Calculated properties

## β-Si3N4(0001) (NH2: 6.0 nm⁻², NH: 6.0 nm⁻²), band of the Hf-N stretch of NH2 bonded to Hf (the lower in wavenumber of 2 such; one mode per cell) at the reacting site before the step N-HfCl(NH2)2* + NH3 → N-Hf(NH2)3* + HCl (earlier: HfCl4 binds at N-H and loses Cl as HCl, then NH3 replaces the grafted group's Cl with NH2, releasing HCl (twice)), 1.5 nm² cell
DFT-PBEsol results
remark: not checked against measurements; less sure, as it couples to atoms that were held; rough, from few k-points
absolute IR intensity A per cell (E ∥ surface, both directions summed): 290 km/mol

## amorphous SiO2 slab bearing 4.1 OH per square nanometer of surface, band of the bend of OH bonded to Si (the highest in wavenumber of 3 such; one mode per cell) at the reacting site before the step O-H* + SiMe3(OMe) → O-SiMe2(OMe)* + CH4, 1.5 nm² cell
rev-vdW-DF2 results
remark: not checked against measurements; one small patch, and a learned potential made the glass
IR intensity per cell with the field normal to the surface: 14 km/mol

## otherwise H-passivated (110) surface of Si, band of the bend of SiH bonded to three Si (8 modes per cell) beside the reacting site before the step SnCl4(g) → SnCl3* + Cl* (at two bonded surface atoms (bare Si and bare Si)), 1.3 nm² cell
rev-vdW-DF2 results
remark: not checked against measurements
IR intensity per cell with the field normal to the surface: 4.8 km/mol